Computed values

We ran r²SCAN+rVV10 on tetragonal KCuTe2 [#129] and found that its net magnetic moment is 0.0 μB/atom. We ran DFT (r2SCAN) on monoclinic RuSiP [#14] and found that its net magnetic moment is 0.0 μB/atom. When orthorhombic Rb2ZrSe3 [#63] is calculated with r²SCAN+rVV10, the net magnetic moment is 0.0 μB/atom. When hexagonal Tc2Os [#194] is calculated with DFT (r2SCAN), the net magnetic moment is 0.0 μB/atom. We ran DFT (r2SCAN) on monoclinic CaWO4 (calcium tungsten oxide) [#13] and found that its net magnetic moment is 0.0 μB/atom. We ran r²SCAN+rVV10 on tetragonal ThSb2 (thorium diantimonide) [#129] and found that its net magnetic moment is 0.0 μB/atom. We ran DFT (r2SCAN) on orthorhombic AgOsO2Cl2 [#38] and found that its net magnetic moment is 0.0 μB/atom. When hexagonal Zr3S2 [#189] is calculated with DFT (r2SCAN), the net magnetic moment is 0.0 μB/atom. We ran r²SCAN+rVV10 on rhombohedral BiInTe [#166] and found that its net magnetic moment is 0.0 μB/atom. We ran r²SCAN+rVV10 on orthorhombic NbS3 (niobium trisulfide) [#62] and found that its net magnetic moment is 0.0 μB/atom. When tetragonal Li2BaTiO4 [#121] is calculated with DFT (r2SCAN), the net magnetic moment is 0.0 μB/atom. We ran r²SCAN+U on cubic In3Cr5O12 [#199] and found that its net magnetic moment is 0.8 μB/atom. When rhombohedral LiLaAl4Ge2 [#166] is calculated with DFT (PBEsol), the net magnetic moment is 0.0 μB/atom. We ran r²SCAN+D4 on orthorhombic HAsO2 (metaarsenous acid) [#29] and found that its net magnetic moment is 0.0 μB/atom. When rhombohedral Hf3B2N2 [#166] is calculated with DFT (r2SCAN), the net magnetic moment is 0.0 μB/atom. We ran r²SCAN+rVV10 on orthorhombic Li2La2AsI5 [#65] and found that its net magnetic moment is 0.0 μB/atom. When HfRh3 [Pm-3m] is calculated with DFT (r2SCAN), the net magnetic moment is 0.0 μB/atom. When tetragonal SI2 (sulfur diiodide) [#102] is calculated with DFT (r2SCAN), the net magnetic moment is 0.0 μB/atom. When Mg2Pd5CdPb2 [I4/m] is calculated with DFT (r2SCAN), the net magnetic moment is 0.0 μB/atom. We ran DFT (r2SCAN) on orthorhombic CsSrBr3 (cesium strontium bromide) [#62] and found that its net magnetic moment is 0.0 μB/atom. We ran DFT (r2SCAN) on SrPdC3 [P6/mmm] and found that its net magnetic moment is 0.0 μB/atom. We ran DFT (r2SCAN) on orthorhombic Rb2Au3 [#71] and found that its net magnetic moment is 0.0 μB/atom. We ran DFT (r2SCAN) on tetragonal CsRh2PbBi [#129] and found that its net magnetic moment is 0.0 μB/atom. When hexagonal In3AsSe3 [#186] is calculated with r²SCAN+rVV10, the net magnetic moment is 0.0 μB/atom. We ran r²SCAN+rVV10 on orthorhombic LiBeB4N5 [#57] and found that its net magnetic moment is 0.0 μB/atom. We ran DFT (PBEsol) on VRuAs [F-43m] and found that its net magnetic moment is 0.0 μB/atom. We ran r²SCAN+rVV10 on rhombohedral Tl3BiF6 [#146] and found that its net magnetic moment is 0.0 μB/atom. When cubic PaRh3Be [#221] is calculated with DFT (r2SCAN), the net magnetic moment is 0.0 μB/atom. We ran r²SCAN+D4 on tetragonal Lu2C3Cl2 [#139] and found that its net magnetic moment is 0.0 μB/atom. When cubic LuAu2In [#225] is calculated with DFT (r2SCAN), the net magnetic moment is 0.0 μB/atom. We ran DFT (r2SCAN) on rhombohedral CaMgNb2O6 [#146] and found that its net magnetic moment is 0.2 μB/atom. We ran DFT (r2SCAN) on Rb2TeI2Cl4 [C2/m] and found that its net magnetic moment is 0.0 μB/atom.